{"compound": "reaction H2* → 2 H* on Si-terminated TaSi2(10-12) precovered with 15.7 H per nm²", "system": "slab area 1.53 × 10⁻¹⁴ cm² per cell", "method": "rev-vdW-DF2", "remark": "the layer has a lower arrangement that the search missed; the surface itself rearranges; counts from the reactant's rearranged layer; the search may have missed a lower arrangement of the layer; DFT didn't follow the whole path", "r‡(H–H), breaking bond [Å]": 0.78, "ν‡ (magnitude of the imaginary frequency, fixed slab) [cm⁻¹]": 485, "q_Bader(ads) at the TS [e]": -0.03, "change in forward activation energy on including zero-point energy [eV]": 0.08}
{"compound": "elementary step H2* → 2 H* on the Si-terminated (111) surface of NiSi2 bearing 13.0 preadsorbed Si per nm²", "system": "slab area 1.15 × 10⁻¹⁴ cm² per cell", "method": "rev-vdW-DF2", "remark": "the surface itself rearranges", "r‡(H–H), breaking bond [Å]": 0.88, "ν‡ (magnitude of the imaginary frequency, fixed slab) [cm⁻¹]": 278, "q_Bader(ads) at the TS [e]": -0.18, "change in forward activation energy on including zero-point energy [eV]": 0.00}